Task: estimate the DFT-HSE06 result for Ho2CCl2 (P-3m1) (remark: 4f levels left out).
Answer: calculated energy band gap 1.6 eV